With PBE+D3(BJ), we obtain for ordered MoS1.5Se0.5 (Pmn21) (+3% biaxial strain in the (010) plane, other dimensions held) a mean distance to the nearest neighbour of 2.442 Å, a shortest distance from Mo to its first shell of neighbours of 2.412 Å and a longest distance from Mo to its first shell of neighbours of 2.542 Å.

Calculations on ordered Ti0.5Hf0.5Si (Pmm2) (on the lattice of TiTaSi2) with PBEsol yield a mean distance to the nearest neighbour of 2.584 Å and a mean distance from the Hf site to its 12 nearest neighbours of 2.789 Å.

With PBE, we obtain for Al5Cu2Ag2Rh (Cm) (+1.5% shear strain between [001] and [010]) a mean distance to the nearest neighbour of 2.539 Å, a shortest distance from Ag to its first shell of neighbours of 2.611 Å and a longest distance from Ag to its first shell of neighbours of 2.929 Å.

With PBE, we obtain for L10 InMg (+2% biaxial strain in the (110) plane, other dimensions held) a mean distance to the nearest neighbour of 3.228 Å, a shortest distance from Mg to its first shell of neighbours of 3.228 Å and a longest distance from Mg to its first shell of neighbours of 3.291 Å.

With PBEsol, we obtain for NiCoSi4 (C2/m) (+6.75% shear strain between [010] and [001]) a mean distance to the nearest neighbour of 2.279 Å, a shortest distance from Co to its first shell of neighbours of 2.266 Å and a longest distance from Co to its first shell of neighbours of 2.339 Å.

Calculations on NiSi (Pm-3m) (on the lattice of NiAl) with PBE yield a mean distance to the nearest neighbour of 2.506 Å and a mean distance from the Si site to its 8 nearest neighbours of 2.506 Å.

With PBE, we obtain for Ni2Co5Fe7 (Cmmm) (+4.5% shear strain between [100] and [001]) a mean distance to the nearest neighbour of 2.414 Å, a shortest distance from Ni to its first shell of neighbours of 2.415 Å and a longest distance from Ni to its first shell of neighbours of 2.520 Å.

Calculations on InAu2 (P63/mmc) (on the lattice of Cu2In) with PBEsol yield a mean distance to the nearest neighbour of 2.569 Å and a mean distance from the Au site to its first shell of neighbours of 2.784 Å.

With PBEsol, we obtain for B2 MnNi (Pm-3m) (+1.5% shear strain between [001] and [110]) a mean distance to the nearest neighbour of 2.466 Å, a shortest distance from Ni to its first shell of neighbours of 2.466 Å and a longest distance from Ni to its first shell of neighbours of 2.501 Å.

Calculations on AlAgLi2 (F-43m) (on the lattice of Li2AgSn) with PBEsol yield a mean distance to the nearest neighbour of 2.810 Å and a mean distance from the Al site to its 8 nearest neighbours of 2.810 Å.

Calculations on BiSeI (Pnma) (on the lattice of BiSI) with r²SCAN+D3(BJ) yield a mean distance to the nearest neighbour of 2.893 Å and a mean distance from the Se site to its 3 nearest neighbours of 2.801 Å.

With PBEsol, we obtain for Co5Ir5Ru2 (P3m1) (+3% biaxial strain in the (10-10) plane, other dimensions held) a mean distance to the nearest neighbour of 2.584 Å, a shortest distance from Co to its first shell of neighbours of 2.504 Å and a longest distance from Co to its first shell of neighbours of 2.737 Å.

With PBEsol, we obtain for NiO (P42/mmc) (on the lattice of PdO) a mean distance to the nearest neighbour of 2.021 Å and a mean distance from the Ni site to its 4 nearest neighbours of 2.021 Å.

With PBE, we obtain for Cd6SSe2Te3 (Cm) (-2.25% biaxial strain in the (001) plane, other dimensions held) a mean distance to the nearest neighbour of 2.661 Å, a shortest distance from S to its first shell of neighbours of 2.556 Å and a longest distance from S to its first shell of neighbours of 2.603 Å.

With PBE, we obtain for Nb2ZrTi2N5 (Cm) (on the lattice of Hf2ZrTi2N5) a mean distance to the nearest neighbour of 2.155 Å and a mean distance from the Nb site to its 6 nearest neighbours of 2.243 Å.

With PBEsol, we obtain for a sheet of SnZrSe4 a mean distance to the nearest neighbour of 2.682 Å, a height between the outermost atoms of 3.196 Å, a lattice constant a of 3.712 Å, a lattice constant b of 6.671 Å and a mean distance from the Sn site to its 6 nearest neighbours of 2.718 Å.

Calculations on ScTe2Sb3Se (R3m) (on the lattice of ScTe2Bi3Se) with PBE+D3(BJ) yield a mean distance to the nearest neighbour of 2.924 Å and a mean distance from the Sb site to its first shell of neighbours of 3.376 Å.

Calculations on ordered Rb0.5Li0.5TaO3 (Amm2) (-3% biaxial strain in the (001) plane, other dimensions held) with PBE yield a mean distance to the nearest neighbour of 1.997 Å, a shortest distance from Li to its first shell of neighbours of 1.931 Å and a longest distance from Li to its first shell of neighbours of 1.931 Å.

Calculations on ordered Sc0.5Al0.5N (P3m1) (-3.6% uniaxial strain along [11-20], other dimensions held) with PBEsol yield a mean distance to the nearest neighbour of 1.916 Å, a shortest distance from N to its first shell of neighbours of 1.866 Å and a longest distance from N to its first shell of neighbours of 2.123 Å.

With rev-vdW-DF2, we obtain for VMoS4 (P-6m2) (+2% uniaxial strain along [1-100], other dimensions held) a mean distance to the nearest neighbour of 2.383 Å, a shortest distance from V to its first shell of neighbours of 2.357 Å and a longest distance from V to its first shell of neighbours of 2.370 Å.

With LDA, we obtain for ordered Ge0.75Si0.25 (C2/m) (+3% uniaxial strain along [001], other dimensions held) a mean distance to the nearest neighbour of 2.415 Å, a shortest distance from Si to its first shell of neighbours of 2.386 Å and a longest distance from Si to its first shell of neighbours of 2.444 Å.

Calculations on ordered W0.75Mo0.25Ge0.25Si1.75 (Imm2) (+2.4% biaxial strain in the (001) plane, other dimensions held) with PBEsol yield a mean distance to the nearest neighbour of 2.595 Å, a shortest distance from W to its first shell of neighbours of 2.623 Å and a longest distance from W to its first shell of neighbours of 2.698 Å.

With PBE, we obtain for ordered Ge0.5Si0.5O2 (C2221) (remark: doubtful) a mean distance to the nearest neighbour of 1.667 Å, a shortest distance from Ge to its first shell of neighbours of 1.768 Å and a longest distance from Ge to its first shell of neighbours of 1.771 Å.

With PBEsol, we obtain for Pt2Nb (Immm) (on the lattice of VPt2) a mean distance to the nearest neighbour of 2.697 Å and a mean distance from the Nb site to its 12 nearest neighbours of 2.714 Å.